Calculated properties

At the optB88-vdW level, NbMoAgAl$_{5}$ in Pmm2 (remark: doubtful: it includes the strain energy of another functional's geometry) shows a formation energy of -0.3 eV atom⁻¹. At the LAK level, PtPd$_{2}$In in P4/mmm shows a formation energy of -0.5 eV atom⁻¹. At the PBEsol level, GaBPAs in R3m (remark: doubtful) shows a static relative permittivity of 12. According to HISS, BaSrHfS$_{4}$ in Cmmm has a calculated band gap of 1.9 eV.